Q: What does DFT-PBEsol give for Ag2ZnIn (Cmmm)?
A: The DOS within ~0.2 eV of EF is 0.262 states/eV per atom, the average Fermi velocity is 10.80 10⁵ m/s, the shear modulus (VRH average) is 17.34 GPa, the Young's modulus (Voigt–Reuss–Hill average) is 48.92 GPa, the ν (Hill average) is 0.411 and the vL (polycrystal) is 3.481 km/s.

Task: estimate the DFT (LDA) result for WZr (Fd-3m).
Answer: DOS within ~0.2 eV of EF 1.173 states/eV per atom and average Fermi velocity 5.308 10⁵ m/s